monoclinic HfO2, Ru replacing Hf, net magnetization 2 μB (q = +2), 3 μB (q = +1) | HISS (remark: a lower electronic state was found; such values missed their lab check) | relaxation energy in charge state +2, from the equilibrium geometry of charge state +1: 1.06 eV | Huang–Rhys factor on the q = +2 potential energy surface, starting from the q = +1 structure: 26 | ħω_eff, charge state q = +2, along the +2/+1 configuration coordinate: 34 meV | relaxation energy in charge state +1, from the equilibrium geometry of charge state +2: 1.66 eV | Huang–Rhys factor on the q = +1 potential energy surface, starting from the q = +2 structure: 60 | ħω_eff, charge state q = +1, along the +2/+1 configuration coordinate: 24 meV
α-quartz SiO2, H in an interstitial position, net magnetization 0 μB (q = +1), 1 μB (q = 0) | DFT (r2SCAN) (remark: a lower electronic state was found; one charge is never the lowest (negative U); from an extrapolated curve; such values missed their lab check) | relaxation energy in charge state 0, from the equilibrium geometry of charge state +1: 3.94 eV
4H-SiC, B in an interstitial position, M_tot = 0 μ_B at q = +1, M_tot = 1 μ_B at q = 0, metastable state at q = +1 | hybrid DFT (HSE06) (remark: one charge is never the lowest (negative U); such values missed their lab check) | relaxation energy in charge state +1, from the equilibrium geometry of charge state 0: 0.56 eV | Huang–Rhys factor on the q = +1 potential energy surface, starting from the q = 0 structure: 10 | ħω_eff, charge state q = +1, along the +1/0 configuration coordinate: 50 meV | relaxation energy in charge state 0, from the equilibrium geometry of charge state +1: 0.44 eV | Huang–Rhys factor on the q = 0 potential energy surface, starting from the q = +1 structure: 8.0 | ħω_eff, charge state q = 0, along the +1/0 configuration coordinate: 49 meV
InGaZnO4 [P2/m], vacancy–Mg complex (V_O–Mg_Zn), cations ordered, O site, first shell of 3 In + 1 Zn with mean distance 2.12 Å, m_tot = 1 μB at q = +1 and 0 μB at q = 0, metastable (not lowest-energy) state at q = 0 | HISS (remark: one charge is never the lowest (negative U); the pair isn't bound at some charges; such values missed their lab check) | relaxation energy in charge state +1, from the equilibrium geometry of charge state 0: 1.12 eV | Huang–Rhys factor on the q = +1 potential energy surface, starting from the q = 0 structure: 44 | ħω_eff, charge state q = +1, along the +1/0 configuration coordinate: 21 meV | relaxation energy in charge state 0, from the equilibrium geometry of charge state +1: 0.94 eV | Huang–Rhys factor on the q = 0 potential energy surface, starting from the q = +1 structure: 35 | ħω_eff, charge state q = 0, along the +1/0 configuration coordinate: 22 meV
c-In2O3, Al replacing In, on In bonded to 6 O at 2.19 Å on average, magnetization 1 μB per cell at charge +1 and 0 μB per cell at charge 0, not the lowest-energy form at charge 0 | HISS (remark: such values missed their lab check) | relaxation energy in charge state +1, from the equilibrium geometry of charge state 0: 1.21 eV | Huang–Rhys factor on the q = +1 potential energy surface, starting from the q = 0 structure: 36 | ħω_eff, charge state q = +1, along the +1/0 configuration coordinate: 30 meV | relaxation energy in charge state 0, from the equilibrium geometry of charge state +1: 1.62 eV | Huang–Rhys factor on the q = 0 potential energy surface, starting from the q = +1 structure: 41 | ħω_eff, charge state q = 0, along the +1/0 configuration coordinate: 37 meV
Si, Ga-vacancy complex (V_Si–Ga_Si), net magnetization 0 μB (q = +1), 1 μB (q = 0) | HISS (remark: such values missed their lab check) | relaxation energy in charge state +1, from the equilibrium geometry of charge state 0: 0.20 eV | Huang–Rhys factor on the q = +1 potential energy surface, starting from the q = 0 structure: 14 | ħω_eff, charge state q = +1, along the +1/0 configuration coordinate: 15 meV | relaxation energy in charge state 0, from the equilibrium geometry of charge state +1: 0.06 eV | Huang–Rhys factor on the q = 0 potential energy surface, starting from the q = +1 structure: 4.9 | ħω_eff, charge state q = 0, along the +1/0 configuration coordinate: 12 meV
GaN, Ru in an interstitial position, net magnetization 0 μB (q = +2), 1 μB (q = +1) | DFT (r2SCAN) (remark: one charge is never the lowest (negative U); from an extrapolated curve; such values missed their lab check) | relaxation energy in charge state +1, from the equilibrium geometry of charge state +2: 0.79 eV | Huang–Rhys factor on the q = +1 potential energy surface, starting from the q = +2 structure: 25
Ge, substitutional Ti atom, M_tot = 1 μ_B at q = -1, M_tot = 2 μ_B at q = -2, metastable state at q = -1 | HISS (remark: it has rearranged away from the named sites; a lower state was found; this level is far from its measurements; such values missed their lab check) | relaxation energy in charge state -1, from the equilibrium geometry of charge state -2: 0.07 eV | Huang–Rhys factor on the q = -1 potential energy surface, starting from the q = -2 structure: 5.0 | ħω_eff, charge state q = -1, along the -1/-2 configuration coordinate: 14 meV | relaxation energy in charge state -2, from the equilibrium geometry of charge state -1: 0.07 eV | Huang–Rhys factor on the q = -2 potential energy surface, starting from the q = -1 structure: 5.1 | ħω_eff, charge state q = -2, along the -1/-2 configuration coordinate: 14 meV
α-Al2O3 [R-3c], Rh in an interstitial position, net magnetization 0 μB (q = -1), 1 μB (q = -2) | DFT (r2SCAN) (remark: the same atoms are lower as another defect; from an extrapolated curve; such values missed their lab check) | relaxation energy in charge state -2, from the equilibrium geometry of charge state -1: 1.50 eV | Huang–Rhys factor on the q = -2 potential energy surface, starting from the q = -1 structure: 41
beta-Si3N4, silicon–nitrogen divacancy (V_Si–V_N), at the N site with 3 Si neighbors (average distance 1.73 Å), spin moment 1 μB in the -2 charge state and 0 μB in the -3 charge state | DFT (r2SCAN) (remark: one charge is never the lowest (negative U); such values missed their lab check) | relaxation energy in charge state -2, from the equilibrium geometry of charge state -3: 0.52 eV | Huang–Rhys factor on the q = -2 potential energy surface, starting from the q = -3 structure: 8.1 | ħω_eff, charge state q = -2, along the -2/-3 configuration coordinate: 47 meV | relaxation energy in charge state -3, from the equilibrium geometry of charge state -2: 0.68 eV | Huang–Rhys factor on the q = -3 potential energy surface, starting from the q = -2 structure: 10 | ħω_eff, charge state q = -3, along the -2/-3 configuration coordinate: 55 meV
wurtzite AlN [P63mc], Ge on N's site, net spin 2 μB at charge +1 and 1 μB at charge 0 | DFT (r2SCAN) (remark: such values missed their lab check) | relaxation energy in charge state +1, from the equilibrium geometry of charge state 0: 0.71 eV | Huang–Rhys factor on the q = +1 potential energy surface, starting from the q = 0 structure: 15 | ħω_eff, charge state q = +1, along the +1/0 configuration coordinate: 38 meV | relaxation energy in charge state 0, from the equilibrium geometry of charge state +1: 0.78 eV | Huang–Rhys factor on the q = 0 potential energy surface, starting from the q = +1 structure: 15 | ħω_eff, charge state q = 0, along the +1/0 configuration coordinate: 43 meV
hexagonal La2O3, Zr replacing La, M_tot = 0 μ_B at q = +1, M_tot = 1 μ_B at q = 0, metastable state at q = +1 | DFT (r2SCAN) (remark: from an extrapolated curve; such values missed their lab check) | relaxation energy in charge state 0, from the equilibrium geometry of charge state +1: 0.76 eV | Huang–Rhys factor on the q = 0 potential energy surface, starting from the q = +1 structure: 23
monoclinic Ga2O3, Ga vacancy, on Ga bonded to 4 O at 1.84 Å on average, magnetization 1 μB per cell at charge 0 and 2 μB per cell at charge -1, not the lowest-energy form at charge 0 | DD-r²SCAN (remark: one charge is never the lowest (negative U); may be a broken-symmetry spin state; such values missed their lab check) | relaxation energy in charge state 0, from the equilibrium geometry of charge state -1: 1.25 eV | Huang–Rhys factor on the q = 0 potential energy surface, starting from the q = -1 structure: 31 | ħω_eff, charge state q = 0, along the 0/-1 configuration coordinate: 36 meV | relaxation energy in charge state -1, from the equilibrium geometry of charge state 0: 1.59 eV | Huang–Rhys factor on the q = -1 potential energy surface, starting from the q = 0 structure: 37 | ħω_eff, charge state q = -1, along the 0/-1 configuration coordinate: 39 meV
monoclinic ZrO2 [P21/c], Te replacing O, on O bonded to 4 Zr at 2.21 Å on average, magnetization 1 μB per cell at charge +5 and 0 μB per cell at charge +4, not the lowest-energy form at charge +4 | DD-r²SCAN (remark: it has rearranged away from the named sites; one charge is never the lowest (negative U); an unsure charge correction; such values missed their lab check) | relaxation energy in charge state +5, from the equilibrium geometry of charge state +4: 0.91 eV | Huang–Rhys factor on the q = +5 potential energy surface, starting from the q = +4 structure: 28 | ħω_eff, charge state q = +5, along the +5/+4 configuration coordinate: 26 meV | relaxation energy in charge state +4, from the equilibrium geometry of charge state +5: 0.94 eV | Huang–Rhys factor on the q = +4 potential energy surface, starting from the q = +5 structure: 29 | ħω_eff, charge state q = +4, along the +5/+4 configuration coordinate: 26 meV
MgO [Fm-3m], S on O's site, net spin 0 μB at charge +2 and 1 μB at charge +1 | hybrid DFT (HSE06) (remark: from an extrapolated curve; such values missed their lab check) | relaxation energy in charge state +2, from the equilibrium geometry of charge state +1: 1.53 eV